[DFT (r2SCAN)] monoclinic Cu2Al2TeSe3 (space group C2, No. 5): strongest infrared line = 314 cm-1, strongest infrared line's intensity = 460 km/mol, total infrared intensity = 1892 km/mol, highest polar longitudinal frequency = 374 cm-1
[DFT (r2SCAN)] tetragonal CaWO4 (space group I4_1/amd, No. 141): strongest infrared line = 842 cm-1, strongest infrared line's intensity = 1691 km/mol, total infrared intensity = 3424 km/mol, highest polar longitudinal frequency = 936 cm-1
[DFT (r2SCAN)] monoclinic Ga8O5(BO4)(BO3)3 (space group Cm, No. 8): strongest infrared line = 1316 cm-1, strongest infrared line's intensity = 3122 km/mol, total infrared intensity = 23818 km/mol, highest polar longitudinal frequency = 1393 cm-1
[DFT (r2SCAN)] AlNb3(PO4)6 (space group R3): strongest infrared line = 911 cm-1, strongest infrared line's intensity = 13157 km/mol, total infrared intensity = 52274 km/mol, highest polar longitudinal frequency = 1328 cm-1
[r²SCAN+rVV10 and r²SCAN] kesterite Ag2ZnSnTe4: strongest infrared line = 176 cm-1, strongest infrared line's intensity = 254 km/mol, total infrared intensity = 774 km/mol, highest polar longitudinal frequency = 190 cm-1
[r²SCAN+rVV10 and r²SCAN] cubic Ca4As2Se (space group Fd-3m, No. 227): strongest infrared line = 202 cm-1, strongest infrared line's intensity = 1579 km/mol, total infrared intensity = 1820 km/mol, highest polar longitudinal frequency = 260 cm-1
[DFT (r2SCAN)] cubic Hf3N4 (space group Fd-3m, No. 227): strongest infrared line = 261 cm-1, strongest infrared line's intensity = 5819 km/mol, total infrared intensity = 15351 km/mol, highest polar longitudinal frequency = 720 cm-1
[DFT (r2SCAN)] Na2Zn(SeO4)2·2H2O (space group P-1): strongest infrared line = 3379 cm-1, strongest infrared line's intensity = 4705 km/mol, total infrared intensity = 14758 km/mol, highest polar longitudinal frequency = 3444 cm-1
[DFT (r2SCAN)] Ba2GeO2S2 (space group P21/m): strongest infrared line = 666 cm-1, strongest infrared line's intensity = 491 km/mol, total infrared intensity = 2949 km/mol, highest polar longitudinal frequency = 715 cm-1
[DFT (r2SCAN)] Na4MgGe2Se6 (space group C2): strongest infrared line = 189 cm-1, strongest infrared line's intensity = 331 km/mol, total infrared intensity = 2611 km/mol, highest polar longitudinal frequency = 323 cm-1
[r²SCAN+U and HSE06] rhombohedral Ni2ZrSnO6 (space group R3, No. 146): strongest infrared line = 391 cm-1, strongest infrared line's intensity = 1850 km/mol, total infrared intensity = 8132 km/mol, highest polar longitudinal frequency = 719 cm-1
[DFT (r2SCAN)] rhombohedral Ca3GeN3 (space group R-3, No. 148): strongest infrared line = 584 cm-1, strongest infrared line's intensity = 1959 km/mol, total infrared intensity = 6824 km/mol, highest polar longitudinal frequency = 681 cm-1
[r²SCAN and HSE06] orthorhombic NaGdGeO4 (space group Pnma, No. 62): strongest infrared line = 641 cm-1, strongest infrared line's intensity = 583 km/mol, total infrared intensity = 4147 km/mol, highest polar longitudinal frequency = 847 cm-1
[DFT (r2SCAN)] trigonal PbAs2O6 (space group P-31m, No. 162): strongest infrared line = 496 cm-1, strongest infrared line's intensity = 3461 km/mol, total infrared intensity = 7016 km/mol, highest polar longitudinal frequency = 756 cm-1
[DFT (r2SCAN)] Ca2LuNbO6 (space group P21/c): strongest infrared line = 328 cm-1, strongest infrared line's intensity = 1378 km/mol, total infrared intensity = 12118 km/mol, highest polar longitudinal frequency = 726 cm-1
[r²SCAN+U and HSE06] monoclinic BiMnO(PO4) (space group P2_1/c, No. 14): strongest infrared line = 1009 cm-1, strongest infrared line's intensity = 839 km/mol, total infrared intensity = 6475 km/mol, highest polar longitudinal frequency = 1112 cm-1
[r²SCAN+rVV10 and r²SCAN] rhombohedral As2Te2S (space group R-3m, No. 166): strongest infrared line = 67 cm-1, strongest infrared line's intensity = 6177 km/mol, total infrared intensity = 7643 km/mol, highest polar longitudinal frequency = 256 cm-1
[r²SCAN+U and HSE06] BaCoRhO6 (space group P1): strongest infrared line = 463 cm-1, strongest infrared line's intensity = 3378 km/mol, total infrared intensity = 9144 km/mol, highest polar longitudinal frequency = 681 cm-1
[r²SCAN and HSE06] CaRuO4 (space group Pbcn): strongest infrared line = 624 cm-1, strongest infrared line's intensity = 1053 km/mol, total infrared intensity = 4886 km/mol, highest polar longitudinal frequency = 835 cm-1
[r²SCAN+rVV10 and r²SCAN] BaTbAgTe3 (space group Cmcm): strongest infrared line = 101 cm-1, strongest infrared line's intensity = 312 km/mol, total infrared intensity = 939 km/mol, highest polar longitudinal frequency = 157 cm-1
[r²SCAN+rVV10 and r²SCAN] hexagonal KZnSb (space group P6_3/mmc, No. 194): strongest infrared line = 212 cm-1, strongest infrared line's intensity = 310 km/mol, total infrared intensity = 416 km/mol, highest polar longitudinal frequency = 229 cm-1
[DFT (r2SCAN)] Cu2MgSiSe3S (space group Cm): strongest infrared line = 462 cm-1, strongest infrared line's intensity = 517 km/mol, total infrared intensity = 2058 km/mol, highest polar longitudinal frequency = 487 cm-1
[r²SCAN+rVV10 and r²SCAN] monoclinic Ba3Si2P4 (space group C2/c, No. 15): strongest infrared line = 411 cm-1, strongest infrared line's intensity = 1303 km/mol, total infrared intensity = 4936 km/mol, highest polar longitudinal frequency = 475 cm-1
[r²SCAN+rVV10 and r²SCAN] emplectite (BiCuS2): strongest infrared line = 189 cm-1, strongest infrared line's intensity = 625 km/mol, total infrared intensity = 1307 km/mol, highest polar longitudinal frequency = 329 cm-1